| Compound | Space group | Method | Result | expt. |
|---|---|---|---|---|
| tetragonal LaScAl2 | P4/mmm | derived from r2SCAN and from the RPA on formation and cohesion (on PBEsol's orbitals) | ΔE_f(RPA) − ΔE_f(DFT) 0.01 eV atom⁻¹ | - |
| cubic Laves phase NbBe2 | - | PBE | density ρ 5.29 g/cm3; ΔE vs. competing phases 21 meV/atom; cohesion energy 5.00 eV atom⁻¹; electronic DOS g(E_F) 0.57 per eV per atom | density 5.279 g/cm³ (X-ray density) |